Simulation summary

r²SCAN gives Ca5Cd4Sn [P4/mmm] (remark: doubtful: the k-mesh, or the interpolation on it, may be too coarse) a lattice parameter a of 3.798 angstrom and a c-axis length of 19.26 angstrom.

PBEsol+DMFT predicts that Sn₂Co₂Cu [Pmma] ((100)-plane biaxial strain: +1.6%) has a maximum dynamically screened moment of a d shell in the paramagnetic state of 0.279 Bohr magnetons, a maximum instantaneous local moment of a d shell of 1.386 Bohr magnetons and a quasiparticle mass renormalization of 1.503.

r2SCAN+rVV10 gives C₁₈H₁₆S₂ [P2₁/c] (under 4.5 GPa) (remark: doubtful) a conduction-band effective mass of 2.35 m₀.

MS0 gives Au₄Li [Immm] a DOS near E_F (about ±0.2 eV) of 0.280 states/eV per atom.

r²SCAN predicts that MoV3S6Se2 [C2/m] has a ΔH_f of -0.8 eV/atom.

LDA predicts that C₃₄H₂₄O₂ [C2/c] has a calculated bandgap of 1.1 eV.

EAM (force field) predicts that L12 AlFe₃ [Pm3̄m] has an arithmetic mean of the Voigt and Reuss shear moduli of 33.36 GPa, an E_VRH of 89.82 GPa, a C11 of 120.1 GPa, a C12 of 85.87 GPa, a C44 of 52.07 GPa and a ν_H of 0.346. Experiment gives AlFe3 (Fm-3m) a Young's modulus of 140 GPa.

PET-MAD-S 1.6 (machine-learned potential) predicts that AuSnSb [P213] has a compression modulus of 86 GPa.